{"formula": "Al", "sg": "Fm-3m", "case": "at 5 GPa", "xc": "DFT-HSE06", "remark": "doubtful: it includes the strain energy of another functional's geometry", "relative enthalpy ΔH vs. the body-centered cubic structure [meV atom⁻¹]": -115.0}